Computed values

MgScRhZn(110) slab (space group F-43m), t<sub>film</sub> = 6.8 Å
functional: hybrid DFT (HSE06)
computed band gap: 0.00 eV

LaNi3Si2 (space group P63/mmc)
functional: DFT (PBEsol)
density of states within about 0.4 eV of the Fermi level: 0.642 states/eV per atom